{"compound": "near-interfacial O_i defect in a heterostructure of a-Al2O3 on bixbyite In2O3(001)", "system": "7.5 Å into the bixbyite In2O3 from interface 1, bonded to 1 In + 2 O at charge +2, bonded to 4 In at charge -2", "method": "HSE", "remark": "one site in one model; one charge is only metastable; the defect moves or rebonds away from this site; its depth differs with its charge; this method missed its lab check", "transition level above valence band of bixbyite In2O3 (0/-1) [eV]": 2.88, "transition level below conduction band of bixbyite In2O3 (0/-1) [eV]": -0.27, "transition level above valence band of amorphous Al2O3 (0/-1) [eV]": 2.97, "transition level below conduction band of amorphous Al2O3 (0/-1) [eV]": 2.47}